First-principles data

1. CeCu₂BiO₂Se₂ in #99: HISS net magnetic moment μ 0.12 μB per atom
2. KNaMnH₆ in #216: DFT-LDA net magnetic moment μ 0.33 μB per atom
3. vanadium ditelluride in #186, at 0.5 GPa: rev-vdW-DF2 (remark: doubtful) net magnetic moment μ 0.25 μB per atom
4. Pd6CoAl2 in Fmmm, +2% biaxial strain in the (001) plane: vdW-DF-C09 net magnetic moment μ 0.24 μB per atom